Computed values

Crystal; Case; Theory; Remark; Stable charge across the gap of Si0.75Ge0.25 [e]
O vacancy with added OH near the interface of SiO2 on Si0.75Ge0.25(001) strained to Si; Si0.75Ge0.25 side of interface 1, d = 0.3 Å; hybrid DFT (HSE06); "one site in one model; shallow levels aren't counted; a lower structure may be missing"; 1